Calculations on a Zn atom (neighbours O at 1.89, 2.01 and 2.10 Å; H at 1.66 Å; nearest metal Ga at 3.02 Å; 1.66 Å from the defect) at an O vacancy holding one H (charge -1; as H on metal; the missing O was bonded to 1 Ga and 2 Zn; nearest metals Ga at 1.8 Å, Zn at 2.1 Å, In at 2.5 Å, Zn at 3.0 Å and Zn at 3.4 Å) in amorphous InGaZnO4 with r²SCAN ΔSCF (remark: not checked against measurements; a learned potential made the glass; metals trap two of the electrons, and in HSE06 such forms are almost never as stable as charge +1; includes a lasting rearrangement of the glass; without the cell's charged background, about 0.2 eV higher per unit of positive charge) yield a Zn 2p chemical shift in binding energy, referenced to the average of all Zn sites in the defect-free film of 0.49 eV.